DFT (r2SCAN) run on amorphous In-Zn oxide (In:Zn = 1:2), Zn atom (neighbours O at 1.87, 1.90, 2.02 and 2.23 Å; nearest metal Zn at 2.86 Å; 2.55 Å from the defect) at an O vacancy (charge +2; the missing O was bonded to 1 In and 3 Zn; nearest metals Zn at 1.8 Å, In at 2.5 Å, Zn at 2.5 Å, Zn at 2.6 Å and In at 3.3 Å) (remark: not checked against measurements; a learned potential made the glass; includes a lasting rearrangement of the glass; without the cell's charged background, about 0.2 eV higher per unit of positive charge; with the core hole its sign may differ) finished: Zn 1s XPS binding energy shift (initial-state approximation) referenced to the mean of all Zn sites in the defect-free film = 0.55 eV, initial-state Zn 1s core-level shift (CLS) from the same atom's binding energy in the pristine structure = 0.66 eV
DFT (r2SCAN) run on amorphous gallium zinc oxide with an atomic Ga:Zn ratio of 1:2, Zn atom (with a share of the trapped electrons; neighbours O at 1.88 and 1.99 Å; nearest metal Zn at 2.40 Å; 1.77 Å from the defect) at an O vacancy holding one H (charge -1; as H on metal; the missing O was bonded to 1 Ga and 3 Zn; nearest metals Zn at 1.8 Å, Zn at 1.9 Å, Zn at 1.9 Å, Ga at 2.3 Å and Zn at 3.2 Å) (remark: not checked against measurements; a learned potential made the glass; metals trap two of the electrons, and in HSE06 such forms are almost never as stable as charge +1; without the cell's charged background, about 0.2 eV higher per unit of positive charge; with the core hole its sign may differ) finished: Zn 1s XPS binding energy shift (initial-state approximation) referenced to the mean of all Zn sites in the defect-free film = 0.67 eV, initial-state Zn 1s core-level shift (CLS) from the same atom's binding energy in the pristine structure = 0.36 eV
DFT (r2SCAN) run on amorphous gallium zinc oxide with an atomic Ga:Zn ratio of 1:1, Zn atom (bonded to 3 O; to 4 O without the defect; 3.84 Å from the defect) at an O vacancy holding two H (charge 0; as two H on metals; the missing O was bonded to 2 Ga and 1 Zn; nearest metals Ga at 1.7 Å, Ga at 2.9 Å, Ga at 3.1 Å, Zn at 3.6 Å and Ga at 3.7 Å) (remark: not checked against measurements; a learned potential made the glass; includes a lasting rearrangement of the glass; with the core hole its sign may differ) finished: Zn 1s XPS binding energy shift (initial-state approximation) referenced to the mean of all Zn sites in the defect-free film = 0.38 eV, initial-state Zn 1s core-level shift (CLS) from the same atom's binding energy in the pristine structure = 0.89 eV
DFT (r2SCAN) run on amorphous indium zinc oxide with an atomic In:Zn ratio of 1:5, Zn atom (bonded to 5 O; 3.69 Å from the defect) at an O vacancy (charge 0; the missing O was bonded to 2 In and 2 Zn; nearest metals In at 1.5 Å, Zn at 2.0 Å, In at 2.5 Å, Zn at 2.5 Å and Zn at 3.3 Å) (remark: not checked against measurements; a learned potential made the glass; includes a lasting rearrangement of the glass; with the core hole its sign may differ) finished: Zn 1s XPS binding energy shift (initial-state approximation) referenced to the mean of all Zn sites in the defect-free film = 0.22 eV, initial-state Zn 1s core-level shift (CLS) from the same atom's binding energy in the pristine structure = -0.17 eV
DFT (r2SCAN) run on amorphous phase of In-Ga-Zn-O with 2:1:3 cation stoichiometry, Zn atom (bonded to 3 O and 1 H; to 4 O without the defect; 1.80 Å from the defect) at an O vacancy holding one H (charge -1; as H on metal; the missing O was bonded to 2 In and 1 Ga; nearest metals In at 1.9 Å, Ga at 1.9 Å, In at 2.4 Å, Zn at 2.6 Å and Zn at 3.3 Å) (remark: not checked against measurements; a learned potential made the glass; it may ionize in a larger cell; metals trap two of the electrons, and in HSE06 such forms are almost never as stable as charge +1; without the cell's charged background, about 0.2 eV higher per unit of positive charge; with the core hole its sign may differ) finished: Zn 1s XPS binding energy shift (initial-state approximation) referenced to the mean of all Zn sites in the defect-free film = 0.39 eV, initial-state Zn 1s core-level shift (CLS) from the same atom's binding energy in the pristine structure = 0.11 eV
DFT (r2SCAN) run on amorphous phase of In-Ga-Zn-O with 1:1:4 cation stoichiometry, Zn atom (bonded to 4 O; 3.89 Å from the defect) at interstitial H (charge -1; as H on metal; nearest metals Zn at 1.7 Å, In at 2.0 Å, Zn at 2.8 Å, In at 3.3 Å and Zn at 3.4 Å) (remark: not checked against measurements; a learned potential made the glass; usually not the lowest form at this charge; without the cell's charged background, about 0.2 eV higher per unit of positive charge; with the core hole its sign may differ) finished: Zn 1s XPS binding energy shift (initial-state approximation) referenced to the mean of all Zn sites in the defect-free film = -0.34 eV, initial-state Zn 1s core-level shift (CLS) from the same atom's binding energy in the pristine structure = -0.12 eV
DFT (r2SCAN) run on amorphous phase of In-Ga-Zn-O with 1:3:6 cation stoichiometry, Zn atom (bonded to 4 O; 3.80 Å from the defect) at an O vacancy holding one H (charge -1; as H on metal; the missing O was bonded to 1 In, 1 Ga and 2 Zn; nearest metals Zn at 1.5 Å, Ga at 1.7 Å, Zn at 2.0 Å, In at 2.6 Å and Ga at 3.5 Å) (remark: not checked against measurements; a learned potential made the glass; metals trap two of the electrons, and in HSE06 such forms are almost never as stable as charge +1; without the cell's charged background, about 0.2 eV higher per unit of positive charge; with the core hole its sign may differ) finished: Zn 1s XPS binding energy shift (initial-state approximation) referenced to the mean of all Zn sites in the defect-free film = 0.17 eV, initial-state Zn 1s core-level shift (CLS) from the same atom's binding energy in the pristine structure = 0.07 eV
DFT (r2SCAN) run on amorphous indium zinc oxide with an atomic In:Zn ratio of 1:3, Zn atom (bonded to 4 O; 3.19 Å from the defect) (the lower in shift of 2 such) at interstitial H (charge -1; as a hydroxyl; nearest metals Zn at 2.4 Å, Zn at 2.7 Å, Zn at 2.7 Å, In at 2.8 Å and In at 2.9 Å) (remark: not checked against measurements; a learned potential made the glass; it may ionize in a larger cell; metals trap two of the electrons, and in HSE06 such forms are almost never as stable as charge +1; includes a lasting rearrangement of the glass; without the cell's charged background, about 0.2 eV higher per unit of positive charge; with the core hole its sign may differ) finished: Zn 1s XPS binding energy shift (initial-state approximation) referenced to the mean of all Zn sites in the defect-free film = -0.27 eV, initial-state Zn 1s core-level shift (CLS) from the same atom's binding energy in the pristine structure = -0.07 eV